DFT results

With r2SCAN on r2SCAN+rVV10 geometries, we obtain for a C atom (in CHO2; bonded to H and 2 O) of the adsorbed product of the step OH* + HCOOH → O2CH* + H2O on hydroxylated hexagonal La2O3(0001) with a surface OH concentration of 10.0 × 10¹⁴ cm⁻² (adsorbate coverage of 0.83 per nm²) (remark: one of several forms of this termination; the surface is metastable, as it has a lower form; the product may have lower forms; a little less sure, as it converged slowly) a final-state Bader charge of C, including the core-hole charge of 0.47 e and a change in adsorbate Bader electron population from the ground state to the core-hole state (overestimates electron transfer) of 0.24.

Calculations on a C atom (in C4H10NSi; bonded to 2 H, N and C; one of 2 alike) of reacted SiH3(NEt2) (split into C4H10NSi (on Rh) and 3 × H (on Rh)) on bare Rh(111) slab (adsorbate coverage of 1.01 per nm²) with r2SCAN on r2SCAN+rVV10 geometries (remark: other products may be lower) yield a C Bader charge (ground state) of 0.38 e and a range of initial-state C 1s core-level shifts among like atoms (max − min) of 0.11 eV.

With r2SCAN on r2SCAN+rVV10 geometries, we obtain for a C atom (in C5HF6O2; bonded to O and 2 C; one of 2 alike) of reacted hexafluoroacetylacetone (enol) (split into C5HF6O2 (on In) and H (on O)) on hydroxylated cubic bixbyite In2O3(111) (3.4 bridging OH/nm²) (adsorbate coverage of 0.56 per nm²) (remark: other products may be lower; less sure, as electrons probably drifted into a level that the hole pulls down) a final-state Bader charge of C, including the core-hole charge of -0.30 e and a change in adsorbate Bader electron population from the ground state to the core-hole state (overestimates electron transfer) of 0.42.

With r2SCAN on r2SCAN+rVV10 geometries, we obtain for a C atom (in C4H12N2Si; bonded to 3 H and N; one of 4 alike) of reacted SiH2(NMe2)2 (split into C4H12N2Si (on Ir) and 2 × H (on Ir)) on bare Ir(111) slab (adsorbate coverage of 0.98 per nm²) (remark: other products may be lower; the hole is probably overscreened in this small cell; a charge-transfer final state, so the main line may lie higher) a final-state Bader charge of C, including the core-hole charge of -0.78 e and a change in adsorbate Bader electron population from the ground state to the core-hole state (overestimates electron transfer) of 0.56.